DFT results

compound, symmetry, case, method, remark, full width at half maximum of the emission band at 0 K for hole capture at charge -3 [eV]
4H-SiC, P63mc, "B on C's site next to a vacancy of Si, on the hexagonal site of C and the quasi-cubic site of Si, net spin 1 μB at charge -2 and 0 μB at charge -3", DFT (r2SCAN), the same atoms are lower as another defect; such values missed their lab check, 0.33